| Crystal | Symmetry | System | Functional | Remark | Result |
|---|---|---|---|---|---|
| α′-Ag3In | Pm-3m | Li substituting for Ag, 1 in 24 | DFT (r2SCAN) | doubtful | density of states N(E) averaged over approximately EF ± 0.4 eV 0.308 states/eV per atom |
| gamma-MoC | P-6m2 | Ca substituting for Mo, 1 in 18 | r²SCAN+SOC | - | density of states N(E) averaged over approximately EF ± 0.4 eV 0.353 states/eV per atom |
| Pd3SeSTe4 | Cm, No. 8 | - | hybrid DFT (HSE06) | - | density of states N(E) averaged over approximately EF ± 0.4 eV 0.352 states/eV per atom |
| BiInTi4N2 | P-6m2, No. 187 | B_N, 1 in 8 | DFT-PBEsol | - | density of states N(E) averaged over approximately EF ± 0.4 eV 0.631 states/eV per atom |
| Gd4MnFe3Si4 | I-42m | - | DFT-PBEsol | - | density of states N(E) averaged over approximately EF ± 0.4 eV 0.988 states/eV per atom; spin polarization near the Fermi level -14.57 %; highest spin magnetic moment among all atomic sites 6.864 μB; GdMnSi–GdFeSi mixing energy (P4/nmm endmembers as reference) 10.22 meV per atom |
| CuSn2S4 | Fd-3m | neutral S-on-Cu antisite, 28-atom cell | vdW-DF2 | - | density of states N(E) averaged over approximately EF ± 0.4 eV 0.264 states/eV per atom |
| Ti2WTa3C6 | P-1, No. 2 | W_Ti^{0}, 24-atom cell | hybrid DFT (HSE06) | - | density of states N(E) averaged over approximately EF ± 0.4 eV 0.246 states/eV per atom |
| HfCo2Si2 | I4/mmm, No. 139 | Sr_Hf, 1 in 5 | DFT (r2SCAN) | - | density of states N(E) averaged over approximately EF ± 0.4 eV 0.484 states/eV per atom |
| ordered TaMoS3.5Te0.5 | P3m1, No. 156 | V_Mo^{0} (site 1 of 2), 36-atom cell | rev-vdW-DF2 | - | density of states N(E) averaged over approximately EF ± 0.4 eV 0.468 states/eV per atom |
| Ba2Pd4AuGe3 | P-4m2 | neutral Ge vacancy (4-fold site), 30-atom cell | N12 | - | density of states N(E) averaged over approximately EF ± 0.4 eV 0.483 states/eV per atom |
| ordered InP0.875As0.125 | Pmmm, No. 47 | - | DFT (r2SCAN) | - | density of states N(E) averaged over approximately EF ± 0.4 eV 0.425 states/eV per atom |
| ordered Sr0.5Ca0.5Si2 | P-3m1, No. 164 | Sc_Ca, 1 in 4 | vdW-DF-C09 | - | density of states N(E) averaged over approximately EF ± 0.4 eV 0.246 states/eV per atom |